With r²SCAN+rVV10 on r²SCAN geometries, we obtain for one impact of a neutral 25 eV Ar atom on Si(111):CH3 (1 ML, atop every top Si) (incident along the normal, on a line that passes 1.03 Å from H 2.3 Å above the top and 1.30 Å from H 2.3 Å above the top, slab at 0 K) (remark: not checked against measurements; a longer run might end differently; one trajectory, not a mean) a permanent energy change from the Ar impact (relaxed slab with the Ar and any ejected species at rest, vs. untouched slab and free projectile) of 6.60 eV.
Calculations on one impact of a neutral 35 eV Ar atom on amorphous Al2O3 with fluorine, reconstructed (normal incidence, aimed 0.1 Å from the highest Al atom, on a line passing 0.84 Å from an F 1.3 Å above the top and 0.10 Å from an Al at the top, slab at 0 K) with RPBE on r²SCAN geometries (remark: not checked against measurements; one trajectory, not a mean; a learned potential made the glass) yield an energy of the relaxed post-impact slab and all outgoing species at rest, relative to the initial slab plus the isolated projectile of 0.97 eV.
With PBEsol on r²SCAN geometries, we obtain for one impact of a neutral 25 eV Ne atom on Cl-terminated Si0.5Ge0.5(100)-(2×1) (one Cl per dimer atom) (normal incidence, aimed 0.1 Å from the highest Si atom, on a line passing 0.64 Å from an Cl 1.9 Å above the top and 0.10 Å from an Si at the top, slab at 0 K) (remark: not checked against measurements; one trajectory, not a mean) an energy of the relaxed post-impact slab and all outgoing species at rest, relative to the initial slab plus the isolated projectile of 3.68 eV.
Calculations on one impact of a neutral 50 eV Ar atom on clean Ge(100) surface with the p(2×2) buckled-dimer reconstruction (normal incidence, aimed 0.1 Å from the middle of the widest gap between the top atoms, path passing 1.88 Å from Ge 1.6 Å below the top and 0.26 Å from Ge 3.0 Å below the top, slab at 0 K) with RPBE on r²SCAN geometries (remark: not checked against measurements; not converged with the k-mesh; one trajectory, not a mean; too near zero to tell its sign) yield an energy of the relaxed post-impact slab and all outgoing species at rest, relative to the initial slab plus the isolated projectile of 0.43 eV.
Calculations on one impact of a neutral 50 eV Ar atom on hydroxylated monoclinic HfO2(-111), with 2.3 terminal OH, 2.3 bridging OH and 2.3 H2O per nm² (incident along the normal, aimed at a point 0.1 Å from the highest Hf atom, on a line that passes 1.78 Å from O 1.0 Å below the top and 0.10 Å from Hf 2.1 Å below the top, slab at 0 K) with r²SCAN+rVV10 on r²SCAN geometries (remark: not checked against measurements; the pseudopotentials make the closest collision's repulsion too high; one trajectory, not a mean; too near zero to tell its sign) yield an energy of the relaxed post-impact slab and all outgoing species at rest, relative to the initial slab plus the isolated projectile of 0.09 eV.